Ir_Co in Fe-Co-Al compound FeCoAl2 (P4/mmm) (1 in 8) was studied in PBEsol, where its substitutional energy equals -0.6 eV.
Fe_Nb in fergusonite lanthanum niobate (1 in 4) was studied in r²SCAN (remark: doubtful: the cells may differ in a second way, such as a distortion that only some of them made, so their differences needn't come from the stated change), where its substitutional energy equals 7.3 eV.
Cd substituting for In (next to 4 As) in In4AlN2As3 (Cm) (1 in 12) was studied in PET-OMAD-S (machine-learned potential), where its substitutional energy equals 0.5 eV.
Cd_Au in AuC2SiTa4 (P-6m2) (1 in 4) was studied in OFR2 (remark: doubtful: it includes the strain energy of another functional's geometry), where its substitutional energy equals 0.6 eV.
Within LDA, Si substituting for Se in 1T-SnSe2 (P-3m1) (1 in 18) is found to have a substitutional energy of 1.5 eV.
Zr_Ti in δ′-dititanium nitride (1 in 20) was studied in SevenNet-0 (machine-learned potential), where its substitutional energy equals 0.7 eV.
Cl_O in barium scandium bismuth oxide (Ba2ScBiO6) (R-3) (1 in 18) was studied in PBEsol, where its substitutional energy equals 1.8 eV.
Within r2SCAN+D3(BJ), Sn substituting for As in Ga4P2AsSb (P2221) (1 in 4) is found to have a substitutional energy of 1.9 eV.